crystal, symmetry, theory, bulk modulus [GPa]
monoclinic PdRu3Ge4, Pm, PET-OMat-S (machine-learned potential), 164
Au3Cu, Pm-3m, r²SCAN, 156
trigonal In2AlP2As, P3m1, GGA-PBEsol, 68
In4Ga2P3As3, Cm, MACE-MPA-0 (machine-learned potential), 62